Calculated properties

When Au2AgHf in Fm-3m is calculated with r2SCAN, the imaginary part of the dielectric constant due to interband transitions at 0.5 eV is 123, the imaginary part of the dielectric constant due to interband transitions at 0.75 eV is 49, the imaginary part of the dielectric constant due to interband transitions at 1 eV is 25, the imaginary part of the dielectric constant due to interband transitions at 1.25 eV is 16, the imaginary part of the dielectric constant due to interband transitions at 1.5 eV is 12 and the imaginary part of the dielectric constant due to interband transitions at 2 eV is 5.2.
We ran r2SCAN on InPdZr in P63/mmc and found that its imaginary part of the dielectric constant due to interband transitions at 0.5 eV is 43, its imaginary part of the dielectric constant due to interband transitions at 0.75 eV is 28, its imaginary part of the dielectric constant due to interband transitions at 1 eV is 27, its imaginary part of the dielectric constant due to interband transitions at 1.25 eV is 30, its imaginary part of the dielectric constant due to interband transitions at 1.5 eV is 25 and its imaginary part of the dielectric constant due to interband transitions at 2 eV is 21.
When LuAu2In in Fm-3m is calculated with r2SCAN, the imaginary part of the dielectric constant due to interband transitions at 3 eV is 5.1 and the imaginary part of the dielectric constant due to interband transitions at 5 eV is 7.0.
When IrCr4V5 in P4/mmm is calculated with r2SCAN, the imaginary part of the dielectric constant due to interband transitions at 0.5 eV is 73, the imaginary part of the dielectric constant due to interband transitions at 0.75 eV is 42, the imaginary part of the dielectric constant due to interband transitions at 1 eV is 31, the imaginary part of the dielectric constant due to interband transitions at 1.25 eV is 27, the imaginary part of the dielectric constant due to interband transitions at 1.5 eV is 25 and the imaginary part of the dielectric constant due to interband transitions at 2 eV is 32.